First-principles data

compound; space group; system; method; volume [Å³/atom]
Mo2CrN3; P-3m1; at 1.5 GPa; DFT-PBEsol; 9.4
MoSe6Te2W3; Pm; (001) in-plane biaxial strain of -2.4%; PBE+D3(BJ); 20.2
Al6C10Hf3V3; P-3m1; (0001) in-plane biaxial strain of -1.5%; DFT-PBEsol; 10.6
Co2FeMnNi4; C2/m; under uniaxial strain of -1.2% in the [001] direction; PET-OMat-S (machine-learned potential); 11.1